[HISS] NaLiPd3O4 (space group Imm2) (remark: doubtful: the cell and its end members may not have kept one structure): E_mix (ref. Na2Pd3O4 and Li2Pd3O4, both Immm) = 5.752 meV atom⁻¹
[r2SCAN] Hg2ZnMgS4 (space group #121): average volume per atom = 23.4 Å³ per atom